Calculated properties

compound; space group; theory; mean bond length between the S site and its 4 nearest neighbours [Å]
AlLiO8S2; C2/m; r²SCAN; 1.476